Crystal & Symmetry & Theory & Result \\
\hline
C$_{11}$H$_{21}$AuCl$_4$N$_2$ & Cmc2$_1$ & r²SCAN+rVV10 & c-axis electron effective mass 1.0 mₑ; electron effective mass along a 2.2 mₑ \\
K2BeCl4 & P21/m & r²SCAN+rVV10 & effective electron mass at 9° to the [10$\bar{1}$] direction 0.44 mₑ; electron eff. mass (20° off the (100) normal) 0.46 mₑ; conduction-band effective mass along b 0.47 mₑ \\
C23H15BrO & P21 & r²SCAN+rVV10 & conduction-band effective mass along b 4.0 mₑ; m$_e$* along [101] 13 mₑ \\
MgTe$_2$O$_5$ & Pbcn & r²SCAN & c-axis electron effective mass 0.68 mₑ; conduction-band effective mass along b 1.3 mₑ; electron effective mass along a 2.7 mₑ \\
Ba$_2$SeO$_5$ & I4mm & r²SCAN & electron mass m* in the basal (ab) plane 0.61 mₑ; c-axis electron effective mass 0.90 mₑ \\
ScMnN$_2$ & C2/m & r²SCAN & conduction-band effective mass along b 0.53 mₑ; effective electron mass at 6° to the [101] direction 0.56 mₑ; effective electron mass at 5° to the [10$\bar{1}$] direction 5.1 mₑ \\
AgHoBaSe$_2$S & Cmcm & r²SCAN+rVV10 & electron effective mass along a 0.37 mₑ; conduction-band effective mass along b 0.78 mₑ; c-axis electron effective mass 0.94 mₑ \\
CsNaMg2Bi2 & P4mm & r²SCAN+rVV10 & electron mass m* in the basal (ab) plane 0.091 mₑ; c-axis electron effective mass 0.16 mₑ \\
BiNa$_2$SbO$_4$ & C2 & r²SCAN & electron eff. mass (8° off the (100) normal) 0.27 mₑ; conduction-band effective mass along b 0.45 mₑ; electron m* at 8° relative to the c axis 0.76 mₑ \\
DyLiRb$_2$Cl$_6$ & P2$_1$/c & r²SCAN+rVV10 & conduction-band effective mass at 3° from the normal to the (001) plane 1.5 mₑ; conduction-band effective mass along b 2.2 mₑ; electron effective mass in a direction tilted 3 degrees from the a axis 2.5 mₑ \\
Na4TiO4 & P-1 & r²SCAN & electron eff. mass (10° off the (100) normal) 0.57 mₑ; electron effective mass at 19° from the normal to the ac plane 0.58 mₑ; electron m* at 15° relative to the c axis 0.77 mₑ \\
YCrPoO6 & P-31c & r²SCAN & electron mass m* in the basal (ab) plane 8.2 mₑ; c-axis electron effective mass 5.5 mₑ \\
VPbRbO$_5$ & C2/c & r²SCAN & c-axis electron effective mass 0.54 mₑ; conduction-band effective mass along b 1.1 mₑ; effective mass of electrons normal to the (100) plane 2.9 mₑ \\
NbSrKSe$_4$ & P2$_1$/m & r²SCAN+rVV10 & conduction-band effective mass along b 0.63 mₑ; effective electron mass at 4° to the [10$\bar{1}$] direction 1.4 mₑ; effective electron mass at 18° to the [101] direction 3.5 mₑ \\
C$_{12}$H$_{11}$NO$_2$S & P$\bar{1}$ & r²SCAN+rVV10 & effective electron mass at 19° to the [101] direction 3.3 mₑ; electron effective mass at 26° from the normal to the ac plane 6.1 mₑ; effective electron mass at 6° to the [11$\bar{1}$] direction 8.9 mₑ \\
Mg$_2$SrCs$_3$Cl$_9$ & P$\bar{3}$m1 & r²SCAN+rVV10 & electron mass m* in the basal (ab) plane 0.39 mₑ; c-axis electron effective mass 0.45 mₑ \\
C$_{12}$H$_{13}$FO$_4$ & P2$_1$ & r²SCAN+rVV10 & conduction-band effective mass along b 3.1 mₑ; electron effective mass along a 12 mₑ \\
Li2PbTiO4 & Pmn21 & r²SCAN & conduction-band effective mass along b 0.66 mₑ; electron effective mass along a 0.73 mₑ; c-axis electron effective mass 2.9 mₑ \\
ScTl$_4$Cl$_7$ & C2/m & r²SCAN+rVV10 & conduction-band effective mass along b 1.2 mₑ; c-axis electron effective mass 15 mₑ \\
Tm$_5$As$_2$O$_{10}$Cl & C2/m & r²SCAN & conduction-band effective mass at 5° from the normal to the (001) plane 1.1 mₑ; conduction-band effective mass along b 1.3 mₑ; electron effective mass in a direction tilted 5 degrees from the a axis 5.4 mₑ \\
Ag$_3$F$_4$ & I$\bar{4}$2d & r²SCAN & electron mass m* in the basal (ab) plane 7.4 mₑ; c-axis electron effective mass 4.9 mₑ \\
C$_3$H$_6$F$_3$O$_3$SSe$_2$ & P$\bar{1}$ & r²SCAN+rVV10 & effective electron mass along a direction 5° from [010] 0.37 mₑ; electron eff. mass (11° off the (100) normal) 1.7 mₑ \\
CrSc$_2$Tl$_3$Se$_6$ & C2/m & r²SCAN+rVV10 & conduction-band effective mass at 4° from the normal to the (001) plane 1.7 mₑ; conduction-band effective mass along b 2.1 mₑ; electron effective mass in a direction tilted 4 degrees from the a axis 3.6 mₑ \\
LiPb2IO6 & C2/m & r²SCAN & conduction-band effective mass along b 0.99 mₑ; electron eff. mass (16° off the (100) normal) 1.3 mₑ; electron m* at 16° relative to the c axis 1.6 mₑ \\